DFT results

LAK on r2SCAN geometries run on low-density amorphous InGaZnO4 (5.24 g/cm³), In atom (bonded to 5 O; 3.52 Å from the defect) at an O vacancy (charge +2; the missing O was bonded to 1 In, 1 Ga and 1 Zn; nearest metals In at 2.2 Å, Zn at 2.7 Å, Ga at 2.8 Å, Zn at 3.0 Å and Zn at 3.2 Å) (remark: such values missed their lab check, which had only other elements; a learned potential made the glass; the sign means little, as η is near 1) finished: ¹¹⁵In C_Q = 147 MHz
r²SCAN run on amorphous multicomponent oxide with In, Ga and Zn cations in a mole ratio of 2:2:1, In atom (bonded to 6 O at 2.13 to 2.35 Å), quenched sample no. 3, free of defects (remark: such values missed their lab check, which had only other elements; a learned potential made the glass) finished: ¹¹⁵In C_Q = 138 MHz, η (EFG) = 0.30
r²SCAN run on amorphous multicomponent oxide with In, Ga and Zn cations in a mole ratio of 4:2:3, In atom (bonded to 4 O; 3.39 Å from the defect) at an O vacancy holding one H (charge +1; as H on metal; the missing O was bonded to 2 In and 2 Zn; nearest metals In at 2.0 Å, Zn at 2.2 Å, In at 2.3 Å, Zn at 2.6 Å and In at 3.4 Å) (remark: such values missed their lab check, which had only other elements; a learned potential made the glass) finished: ¹¹⁵In C_Q = -338 MHz, η (EFG) = 0.59
LAK on r2SCAN geometries run on amorphous multicomponent oxide with In, Ga and Zn cations in a mole ratio of 3:1:1, In atom (bonded to 5 O; to 6 O without the defect; 2.99 Å from the defect) at interstitial H (charge -1; as a hydroxyl; nearest metals Ga at 2.3 Å, In at 2.5 Å, In at 2.5 Å, In at 2.8 Å and Ga at 2.9 Å) (remark: such values missed their lab check, which had only other elements; a learned potential made the glass; it may ionize in a larger cell; metals trap two of the electrons, and in HSE06 such forms are almost never as stable as charge +1; includes a lasting rearrangement of the glass) finished: ¹¹⁵In C_Q = 294 MHz
r²SCAN run on amorphous In2O3, In atom (bonded to 5 O; 2.82 Å from the defect) at interstitial H (charge -1; as H on metal; nearest metals In at 2.0 Å, In at 2.0 Å, In at 2.6 Å, In at 2.8 Å and In at 3.4 Å) (remark: such values missed their lab check, which had only other elements; a learned potential made the glass; usually not the lowest form at this charge) finished: ¹¹⁵In C_Q = -295 MHz, η (EFG) = 0.48
HSE06 on r2SCAN geometries run on amorphous In-Ga-Zn oxide (In:Ga:Zn = 5:1:6), In atom (bonded to 6 O at 2.09 to 2.44 Å), defect-free, quenched sample 2 (remark: such values missed their lab check, which had only other elements; a learned potential made the glass; the sign means little, as η is near 1) finished: ¹¹⁵In C_Q = 233 MHz
HSE06 on r2SCAN geometries run on amorphous oxide of In and Ga in the atomic ratio 3:1, In atom (bonded to 5 O; to 6 O without the defect; 2.96 Å from the defect) at interstitial H (charge -1; as a hydroxyl; nearest metals In at 2.5 Å, In at 2.5 Å, In at 2.8 Å, In at 3.0 Å and In at 3.1 Å) (remark: such values missed their lab check, which had only other elements; a learned potential made the glass; it may ionize in a larger cell; metals trap two of the electrons, and in HSE06 such forms are almost never as stable as charge +1; includes a lasting rearrangement of the glass) finished: ¹¹⁵In C_Q = -273 MHz
r²SCAN run on amorphous multicomponent oxide with In, Ga and Zn cations in a mole ratio of 2:1:1, In atom (neighbours O at 2.14, 2.14, 2.24, 2.27, 2.32 and 2.56 Å; nearest metal Ga at 3.10 Å; 1.98 Å from the defect) at an O vacancy (charge +2; the missing O was bonded to 1 In and 2 Ga; nearest metals In at 2.0 Å, Ga at 2.6 Å, Ga at 2.7 Å, Zn at 3.1 Å and Zn at 3.3 Å) (remark: such values missed their lab check, which had only other elements; a learned potential made the glass) finished: ¹¹⁵In C_Q = 242 MHz, η (EFG) = 0.69